First-principles data

formula; symmetry; case; method; remark; γ_surf [J/m^2]
(101) Co₈Ta surface; I4/mmm, tetragonal; d_slab = 9.6 Å; HSEsol; doubtful: it includes the strain energy of another functional's geometry; 2.40
Y6CSe3S2; C2/m; (010) surface, 11.6 Å film; PET-OMat-S (machine-learned potential); -; 0.72